Computed values

Task: estimate the ωB97M-V//ωB97X-D3(BJ) result for Al(CF$_{3}$)Cl⁻(g) → AlCl(g) + CF$_{3}$⁻(g) (remark: not checked against measurements).
Answer: dissociation energy D_0 1.84 eV

Task: estimate the ωB97M-V//ωB97X-D3(BJ) result for the gas-phase reaction CuCl(NH$_{2}$)⁻ → Cu(NH$_{2}$) + Cl⁻ (remark: not checked against measurements; the double hybrid and the other functionals disagree).
Answer: dissociation energy D_0 2.61 eV

Q: What does ωB97M-V//ωB97X-D3(BJ) give for Al-atom loss from Al(NCO)⁻ to give NCO⁻ in the gas phase (remark: not checked against measurements; more diffuse functions might bind the anion more)?
A: The dissociation energy D_0 is 1.96 eV.

Task: estimate the ωB97M-V//ωB97X-D3(BJ) result for the gas-phase dissociation BMe2I⁺ → BMe2 + I⁺ (remark: not checked against measurements).
Answer: dissociation energy D_0 4.93 eV

Task: estimate the ωB97M-V//ωB97X-D3(BJ) result for the gas-phase dissociation SeO(OH)2⁻ (in loosely held pieces) → SeO(OH) + OH⁻ (remark: not checked against measurements).
Answer: dissociation energy D_0 2.93 eV

Q: What does ωB97M-V//ωB97X-D3(BJ) give for WOF$_{4}$(AsH$_{3}$)⁺ → AsH$_{3}$⁺ + WOF$_{4}$ (gas phase) (remark: not checked against measurements)?
A: The dissociation energy D_0 is 0.37 eV.

Q: What does ωB97M-V//ωB97X-D3(BJ) give for the gas-phase dissociation SiCpCl3⁻ → SiCl3⁻ + Cp (remark: not checked against measurements)?
A: The dissociation energy D_0 is 0.60 eV.

Task: estimate the ωB97M-V//ωB97X-D3(BJ) result for the gas-phase dissociation SnHEt3⁻ → SnEt3 + H⁻ (remark: not checked against measurements; the ion is at best metastable).
Answer: dissociation energy D_0 1.76 eV

Task: estimate the ωB97M-V//ωB97X-D3(BJ) result for the gas-phase dissociation C2Cl4⁻ → CCl2⁻ + CCl2 (parent molecule: tetrachloroethylene) (remark: not checked against measurements).
Answer: dissociation energy D_0 3.88 eV

Q: What does ωB97M-V//ωB97X-D3(BJ) give for the gas-phase reaction TiCl$_{3}$(NSi$_{2}$H$_{6}$)⁺ → TiCl$_{2}$(NSi$_{2}$H$_{6}$)⁺ (rearranged) + Cl (remark: not checked against measurements; the ion is at best metastable)?
A: The dissociation energy D_0 is 1.77 eV.

Task: estimate the ωB97M-V//ωB97X-D3(BJ) result for the gas-phase dissociation Zn(MeCp)2⁺ → Zn(MeCp)⁺ + MeCp (remark: not checked against measurements).
Answer: dissociation energy D_0 2.73 eV

Task: estimate the ωB97M-V//ωB97X-D3(BJ) result for the gas-phase dissociation SeO⁻ → Se⁻ + O (remark: not checked against measurements).
Answer: dissociation energy D_0 3.73 eV

Q: What does ωB97M-V//ωB97X-D3(BJ) give for the gas-phase dissociation AlH(NEtMe)⁻ → AlH⁻ + NEtMe (remark: not checked against measurements)?
A: The dissociation energy D_0 is 3.37 eV.

Q: What does ωB97M-V//ωB97X-D3(BJ) give for the dissociation of rearranged MnS$_{2}$⁺ into MnS and S⁺ in the gas phase (remark: not checked against measurements; unsure, as CCSD(T) disagrees; spin-contaminated)?
A: The dissociation energy D_0 is 5.43 eV.

Task: estimate the ωB97M-V//ωB97X-D3(BJ) result for the gas-phase dissociation PMe2(OSiMe3)⁺ → PMe2 + OSiMe3⁺ (rearranged) (remark: not checked against measurements).
Answer: dissociation energy D_0 2.84 eV

Task: estimate the ωB97M-V//ωB97X-D3(BJ) result for the gas-phase dissociation GeMe2I⁻ → GeMe2 + I⁻ (remark: not checked against measurements; a structure keeps a stray imaginary mode).
Answer: dissociation energy D_0 1.12 eV

Q: What does ωB97M-V//ωB97X-D3(BJ) give for loss of neutral NH$_{2}$ from GaH(NH$_{2}$)⁻ to form GaH⁻ in the gas phase (remark: not checked against measurements)?
A: The dissociation energy D_0 is 3.28 eV.

Task: estimate the ωB97M-V//ωB97X-D3(BJ) result for the gas-phase dissociation Ga(CH2tBu)Cl2⁻ → Ga(CH2tBu)Cl + Cl⁻ (remark: not checked against measurements).
Answer: dissociation energy D_0 1.94 eV

Task: estimate the ωB97M-V//ωB97X-D3(BJ) result for the gas-phase dissociation Zr(tBu)Cl3⁺ → ZrCl3 + tBu⁺ (remark: not checked against measurements).
Answer: dissociation energy D_0 1.09 eV

Task: estimate the ωB97M-V//ωB97X-D3(BJ) result for bond cleavage in gaseous CrBr$_{3}$⁻ yielding CrBr$_{2}$⁻ and a neutral Br atom (remark: not checked against measurements).
Answer: dissociation energy D_0 3.36 eV

Task: estimate the ωB97M-V//ωB97X-D3(BJ) result for the gas-phase dissociation SiHMe(OEt)2⁺ → SiH(OEt)2⁺ + CH3 (remark: not checked against measurements).
Answer: dissociation energy D_0 0.76 eV

Task: estimate the ωB97M-V//ωB97X-D3(BJ) result for the gas-phase dissociation CrCp⁺ → Cr⁺ + Cp (remark: not checked against measurements).
Answer: dissociation energy D_0 3.01 eV

Q: What does ωB97M-V//ωB97X-D3(BJ) give for loss of neutral CH$_{2}$ from CH$_{2}$SiH$_{3}$⁻ to form SiH$_{3}$⁻ in the gas phase (parent molecule: silylmethyl radical) (remark: not checked against measurements)?
A: The dissociation energy D_0 is 3.79 eV.

Task: estimate the ωB97M-V//ωB97X-D3(BJ) result for the gas-phase dissociation BH2I⁺ → BH2 + I⁺ (remark: not checked against measurements).
Answer: dissociation energy D_0 4.23 eV

Task: estimate the ωB97M-V//ωB97X-D3(BJ) result for the fragmentation of gaseous SnOF⁺ to SnO⁺ and a neutral F atom (remark: not checked against measurements; a ground state's spin is unsure).
Answer: dissociation energy D_0 2.33 eV

Q: What does ωB97M-V//ωB97X-D3(BJ) give for the gas-phase dissociation SnCl2(OEt)⁻ → SnCl2 + OEt⁻ (remark: not checked against measurements)?
A: The dissociation energy D_0 is 3.55 eV.

Q: What does ωB97M-V//ωB97X-D3(BJ) give for the gas-phase dissociation MoO2Cl(NMe2)⁻ → MoOCl(NMe2)⁻ + O (remark: not checked against measurements)?
A: The dissociation energy D_0 is 6.63 eV.

Task: estimate the ωB97M-V//ωB97X-D3(BJ) result for the gas-phase dissociation Ti(NMe2)2(OH)2⁺ → Ti(NMe2)(OH)2 + NMe2⁺ (remark: not checked against measurements; a ground state's spin is unsure; the ion is taken intact, though it has a lower isomer).
Answer: dissociation energy D_0 4.72 eV

Task: estimate the ωB97M-V//ωB97X-D3(BJ) result for bond cleavage in gaseous CoHCl$_{2}$⁻ yielding CoHCl⁻ and a neutral Cl atom (remark: not checked against measurements).
Answer: dissociation energy D_0 3.95 eV

Q: What does ωB97M-V//ωB97X-D3(BJ) give for the gas-phase dissociation TiH2Cl⁺ (rearranged) → TiH2 + Cl⁺ (remark: not checked against measurements)?
A: The dissociation energy D_0 is 10.23 eV.

Q: What does ωB97M-V//ωB97X-D3(BJ) give for the gas-phase dissociation SbCl2(OEt)⁻ → SbCl(OEt)⁻ + Cl (remark: not checked against measurements)?
A: The dissociation energy D_0 is 3.50 eV.

Q: What does ωB97M-V//ωB97X-D3(BJ) give for the gas-phase dissociation SiH3(CH2Ph)⁺ → SiH3⁺ + CH2Ph (remark: not checked against measurements)?
A: The dissociation energy D_0 is 2.91 eV.